First-principles data

CoF adsorbed on the Co/Si-terminated CoSi2(110) surface was studied in r2SCAN+rVV10//rev-vdW-DF2 (remark: the same calculation in rev-vdW-DF2 missed its lab check; some starts fell apart, so it may be short-lived), where its formation energy (against Co(s), HF(g) and H2(g)) equals -0.28 eV.